First-principles data

C3Ge4Si5 (Cm), under an applied pressure of 4 GPa by DFT (LDA) => calculated bandgap energy 0.0 eV
InLaS2 (R-3m), under an applied pressure of 0.5 GPa by hybrid DFT (HSE06) => calculated bandgap energy 2.1 eV
KRhGeS4 (Imma) by DFT (PBEsol) => calculated bandgap energy 0.4 eV
CuInSe2 (R-3m), +3% biaxial strain in the (0001) plane by DFT (PBEsol) => calculated bandgap energy 0.0 eV; vs expt.: unstrained CuInSe2 (chalcopyrite, I-42d): band gap 1.04 eV (300 K)